First-principles data

* SiCl4* → SiCl3* + Cl* on Si-terminated NiSi2(111) with 8.7 Cl nm⁻² preadsorbed, in-plane cell area 1.15 nm²: harmonic transition-state theory on RPBE//rev-vdW-DF2 (remark: the barrier may be too high, as the path starts above the reactants' lowest state; the surface itself rearranges; the layer rearranges into a higher form than its reference, and a lower one may exist; the barrier may be too low, as DFT didn't follow the whole path; may be too fast, as any rise to the separated fragments isn't counted) log10 of the reactive uptake coefficient at 300 °C, excluding site blocking by the layer -39.0
* the reaction HF* → F* + H* on Si-terminated C54-TiSi2(111) precovered with 15.4 F per nm², 1.36 nm² cell: harmonic transition-state theory on RPBE//rev-vdW-DF2 (remark: the layer has a lower arrangement that the search missed; the surface itself rearranges; counts from the reactant's rearranged layer; may include a further rebuilding of the surface) log10 of the reactive uptake coefficient at 300 °C, excluding site blocking by the layer -9.4
* bond-breaking step Mo(CH2CHCHCH2)3* → Mo(CH2CHCHCH2)2(CH2CHCCH2)* + H* on oxygen-precovered molybdenum (110), 11.4 O nm⁻², in-plane cell area 1.75 nm²: harmonic transition-state theory on RPBE//rev-vdW-DF2 (remark: the layer has a lower arrangement that the search missed; the barrier may be far too high, as the path may not begin at the reactant's lowest pose; the layer rearranges into a higher form than its reference, and a lower one may exist; any barrier to entering the layer is left out; may be too fast, as any rise to the separated fragments isn't counted) log10 of the reactive uptake coefficient at 300 °C, excluding site blocking by the layer -15.7
* reaction Ru(dmbd)(CO)3* → Ru(CO)3* + dmbd* on Al-terminated RuAl(100) precovered with 14.9 Al per nm², 1.61 nm² cell, dmbd: 2,3-dimethylbutadiene: harmonic transition-state theory on rev-vdW-DF2 (remark: this method missed its lab check on clean surfaces' barriers; the barrier may be far too high, as the path may not begin at the reactant's lowest pose; the layer is metastable; only an estimate, as no saddle converged; may be too fast, as any rise to the separated fragments isn't counted; further bonds break past the saddle) log₁₀ of the surface reaction probability per collision from the gas phase at 300 °C -0.4
* WBr5(ads) → WBr4(ads) + Br(ads) on WSi2(112) (tetragonal, Si termination, H precoverage 7.2 nm⁻²), in-plane cell area 1.24 nm²: harmonic transition-state theory on RPBE//rev-vdW-DF2 (remark: the layer rearranges into a higher form than its reference, and a lower one may exist; any barrier to entering the layer is left out; may be too fast, as any rise to the separated fragments isn't counted) log10 of the reactive uptake coefficient at 300 °C, excluding site blocking by the layer -7.6
* cleavage of Si3H8* into SiH3SiHSiH3* and H* on the (100) face of Co/Si-terminated CoSi predosed with 3.2 Me-amd per square nanometre, 1.56 nm² cell, Me-amd: N,N'-dimethylacetamidinate: harmonic transition-state theory on r2SCAN+rVV10//rev-vdW-DF2 (remark: the same calculation in rev-vdW-DF2 missed its lab check on clean surfaces' barriers; the layer has a lower arrangement that the search missed; the barrier may be far too high, as the path may not begin at the reactant's lowest pose; the slab's lower magnetic state isn't used) log10 of the reactive uptake coefficient at 300 °C, excluding site blocking by the layer -4.5
* reaction Ni(CH2CHCH2)(Cp)* → Ni(cyclo[CCHCHCHCH])(CH2CHCH2)* + H* on Ni/Si-terminated NiSi(111) precovered with 2.6 N(CH3)2 per nm², in-plane cell area 1.16 nm²: harmonic transition-state theory on rev-vdW-DF2 (remark: this method missed its lab check on clean surfaces' barriers; the barrier may be too high, as the path starts above the reactants' lowest state; the layer rearranges into a higher form than its reference, and a lower one may exist; any barrier to entering the layer is left out; may be too fast, as any rise to the separated fragments isn't counted) log10 of the reactive uptake coefficient at 300 °C, excluding site blocking by the layer -3.7
* elementary step CH3CH2OH* → CH2CH2OH* + H* on CH2CHCH2-covered Ir(111) with 2.9 preadsorbed CH2CHCH2 per nm², in-plane cell area 1.03 nm²: harmonic transition-state theory on optB88-vdW//rev-vdW-DF2 (remark: the same calculation in rev-vdW-DF2 missed its lab check on clean surfaces' barriers; any barrier to entering the layer is left out) log10 of the reactive uptake coefficient at 300 °C, excluding site blocking by the layer -7.9
* HCN* → CH* + N* on Si-terminated NbSi2(10-12) with 2.0 N nm⁻² preadsorbed, in-plane cell area 1.53 nm²: harmonic transition-state theory on RPBE//rev-vdW-DF2 (remark: the surface itself rearranges; the search may have missed a lower arrangement of the layer; any barrier to entering the layer is left out) log10 of the reactive uptake coefficient at 300 °C, excluding site blocking by the layer -2.5
* surface reaction SiH2Cl2_ad → SiH2Cl_ad + Cl_ad on Si-terminated Mo3Si(110) in the presence of 5.9 coadsorbed I per nm², in-plane cell area 1.35 nm²: harmonic transition-state theory on optB88-vdW//rev-vdW-DF2 (remark: the same calculation in rev-vdW-DF2 missed its lab check on clean surfaces' barriers; the saddle has no imaginary mode on a rigid slab; the layer rearranges into a higher form than its reference, and a lower one may exist; any barrier to entering the layer is left out; DFT didn't follow the whole path) log10 of the reactive uptake coefficient at 300 °C, excluding site blocking by the layer -18.8
* reaction Rh(MeCp)(chd)* → Rh(cyclo[C(CH2)CHCHCHCH])(chd)* + H* on Rh(111) precovered with 5.7 NH per nm², 1.57 nm² cell, chd: 1,3-cyclohexadiene: harmonic transition-state theory on rev-vdW-DF2 (remark: this method missed its lab check on clean surfaces' barriers; the barrier may be far too high, as the path may not begin at the reactant's lowest pose; any barrier to entering the layer is left out; may be too fast, as any rise to the separated fragments isn't counted) log10 of the reactive uptake coefficient at 300 °C, excluding site blocking by the layer -5.9
* elementary step CH3CHCH2* → CH2CHCH2* + H* on the Si-precovered (15.8 per nm²) Si-terminated PtSi(011) surface, axes b < a < c, in-plane cell area 1.58 nm²: harmonic transition-state theory on rev-vdW-DF2 (remark: this method missed its lab check on clean surfaces' barriers; the barrier may be too high, as the path starts above the reactants' lowest state; the surface itself rearranges; the search may have missed a lower arrangement of the layer) log₁₀ of the surface reaction probability per collision from the gas phase at 300 °C -4.8
* the reaction TaCl5* → TaCl4* + Cl* on Si-terminated TaSi2(10-12) precovered with 17.7 Ta per nm², 1.53 nm² cell: harmonic transition-state theory on r2SCAN+rVV10//rev-vdW-DF2 (remark: the same calculation in rev-vdW-DF2 missed its lab check on clean surfaces' barriers; the layer has a lower arrangement that the search missed; the surface itself rearranges; may be too fast, as any rise to the separated fragments isn't counted) log₁₀ of the surface reaction probability per collision from the gas phase at 300 °C 0.0
* the reaction SiH4* → SiH3* + H* on Ni-terminated δ-Ni2Si(100) (axes b < a < c) precovered with 1.9 (EtCp) per nm², 1.57 nm² cell: harmonic transition-state theory on optB88-vdW//rev-vdW-DF2 (remark: the same calculation in rev-vdW-DF2 missed its lab check on clean surfaces' barriers; any barrier to entering the layer is left out) log10 of the reactive uptake coefficient at 300 °C, excluding site blocking by the layer 0.0
* Al(CH3)3(ads) → Al(CH3)2(ads) + CH3(ads) on Al3Ta(110) (Al termination, Cl precoverage 8.6 nm⁻²), in-plane cell area 1.4 nm²: harmonic transition-state theory on optB88-vdW//rev-vdW-DF2 (remark: the same calculation in rev-vdW-DF2 missed its lab check on clean surfaces' barriers; the layer has a lower arrangement that the search missed; the surface itself rearranges; counts from the reactant's rearranged layer; the top may be too high, as its layer is in a higher form than the reactant's; may include a further rebuilding of the surface; any barrier to entering the layer is left out; only an estimate, as no saddle converged) log10 of the reactive uptake coefficient at 300 °C, excluding site blocking by the layer -7.1
* reaction ScCp3* → ScCp2* + (Cp)* on Al/Sc-terminated Al3Sc(111) precovered with 6.9 CH3 per nm², in-plane cell area 2.03 nm²: harmonic transition-state theory on optB88-vdW//rev-vdW-DF2 (remark: the same calculation in rev-vdW-DF2 missed its lab check on clean surfaces' barriers; the surface itself rearranges; the layer rearranges into a higher form than its reference, and a lower one may exist; any barrier to entering the layer is left out; only an estimate, as no saddle converged; may be too fast, as any rise to the separated fragments isn't counted) log10 of the reactive uptake coefficient at 300 °C, excluding site blocking by the layer -5.0
* dissociation RuO4* → RuO3* + O* on the mixed Ru/Si-terminated RuSi(110) surface (CsCl structure) precovered with 16.5 Ru atoms per nm², in-plane cell area 0.97 nm²: harmonic transition-state theory on r2SCAN+rVV10//rev-vdW-DF2 (remark: the same calculation in rev-vdW-DF2 missed its lab check on clean surfaces' barriers; the surface itself rearranges; the program warned about an electronic state; may be too fast, as any rise to the separated fragments isn't counted) log₁₀ of the surface reaction probability per collision from the gas phase at 300 °C 0.0
* reaction ScCp3* → Sc(cyclo[CCHCHCHCH])Cp2* + H* on Sc/Si-terminated ScSi(010) (axes c < a < b): harmonic transition-state theory on RPBE//rev-vdW-DF2 log₁₀ of the surface reaction probability per collision from the gas phase at 300 °C -8.0
* step CH3CH2OH* → CH2CH2OH* + H* on COD-precovered Ru(0001) (1.3 COD/nm²), 1.59 nm² cell, cod: 1,5-cyclooctadiene: harmonic transition-state theory on r2SCAN+rVV10//rev-vdW-DF2 (remark: the same calculation in rev-vdW-DF2 missed its lab check on clean surfaces' barriers; any barrier to entering the layer is left out) log10 of the reactive uptake coefficient at 300 °C, excluding site blocking by the layer -1.9
* the reaction Cu(dmap)2* → Cu(CH3N(CH3)CH2C(CH3)O)(dmap)* + H* on Al-terminated θ-CuAl2(001) precovered with 5.5 C2H5 per nm², 1.83 nm² cell, dmap: 1-dimethylamino-2-propoxide: harmonic transition-state theory on optB88-vdW//rev-vdW-DF2 (remark: the same calculation in rev-vdW-DF2 missed its lab check on clean surfaces' barriers; the surface itself rearranges; the layer rearranges into a higher form than its reference, and a lower one may exist; may be too fast, as any rise to the separated fragments isn't counted) log10 of the reactive uptake coefficient at 300 °C, excluding site blocking by the layer -15.2
* decomposition of AlI3* to AlI2* + I* over Al/Rh-terminated RhAl(110) in the presence of preadsorbed atomic fluorine (11.9 atoms/nm²), in-plane cell area 1.01 nm²: harmonic transition-state theory on RPBE//rev-vdW-DF2 (remark: the layer has a lower arrangement that the search missed; the saddle has no imaginary mode on a rigid slab; the surface itself rearranges; counts from the reactant's rearranged layer; may include a further rebuilding of the surface; any barrier to entering the layer is left out; may be too fast, as any rise to the separated fragments isn't counted) log10 of the reactive uptake coefficient at 300 °C, excluding site blocking by the layer -0.6
* dissociation of adsorbed SiI3OCH3 to adsorbed CH3O and SiI3 on Si-terminated HfSi(210) (lattice constants b < c < a): harmonic transition-state theory on r2SCAN+rVV10//rev-vdW-DF2 (remark: the same calculation in rev-vdW-DF2 missed its lab check on barriers; the path may rise further; it probably has a faster way to split; only an estimate, as no saddle converged) log₁₀ of the surface reaction probability per collision from the gas phase at 300 °C 0.0
* the reaction Rh(CH2CHCH2)(CO)2* → Rh(CH2CCH2)(CO)2* + H* on Si-terminated MnP-type RhSi(011) (axes b < a < c) precovered with 7.6 I per nm², 1.58 nm² cell: harmonic transition-state theory on RPBE//rev-vdW-DF2 (remark: may be too fast, as any rise to the separated fragments isn't counted) log10 of the reactive uptake coefficient at 300 °C, excluding site blocking by the layer -34.6
* the reaction SiH3Cl* → SiH3* + Cl* on Si-terminated tetragonal MoSi2(112) precovered with 8.1 Cl per nm², 1.24 nm² cell: harmonic transition-state theory on rev-vdW-DF2 (remark: this method missed its lab check on clean surfaces' barriers; the layer has a lower arrangement that the search missed; the surface itself rearranges; may include a further rebuilding of the surface) log10 of the reactive uptake coefficient at 300 °C, excluding site blocking by the layer -22.4
* SiHCl3* → SiCl3* + H* step on Si-terminated CoSi2(111) at a 1,4-diisopropyl-1,4-diazabutadiene (iPr-dad) precoverage of 0.7 nm⁻², 1.49 nm² cell, iPr-dad: 1,4-diisopropyl-1,4-diazabutadiene: harmonic transition-state theory on RPBE//rev-vdW-DF2 (remark: DFT didn't follow the whole path; may be too fast, as any rise to the separated fragments isn't counted) log10 of the reactive uptake coefficient at 300 °C, excluding site blocking by the layer -11.9
* the reaction Al(CH3CH(CH2)CH3)3* → Al(CH3CH(CH2)CH3)2* + CH3CH(CH2)CH3* on Al/Ni-terminated NiAl(110) precovered with 1.8 PF3 per nm², 1.64 nm² cell: harmonic transition-state theory on RPBE//rev-vdW-DF2 (remark: the saddle has no imaginary mode on a rigid slab; may be too fast, as any rise to the separated fragments isn't counted) log10 of the reactive uptake coefficient at 300 °C, excluding site blocking by the layer -17.0